monoclinic gallium(III) oxide, Na atom occupying a Ga lattice site, on the Ga site with 6 O neighbours at a mean 2.00 Å, net spin 0 μB at charge 0 and 1 μB at charge -1 by HISS (remark: a lower electronic state was found; such values missed their lab check) => reorganisation energy λ for q = 0, starting at the q = -1 equilibrium geometry 3.24 eV